PBEsol run on hydroxylated α-cristobalite SiO2(101) (single silanols, 4.9 OH/nm²), band of the antisymmetric C-H stretch of CH3 bonded to N (the lower in wavenumber of 2 such; 3 modes per cell) at the reacting site after the step O-SiMe3* + Sn(NMe2)4 → O-Sn(NMe2)3* + SiMe3(NMe2) (earlier: SiMe3(NMe2) binds at O-H and loses NMe2 as HNMe2), A_cell = 1.6 nm² (remark: such values missed their lab check in r2SCAN+rVV10; the product may have lower forms) finished: harmonic wavenumber (intensity-weighted mean) = 2968 cm-1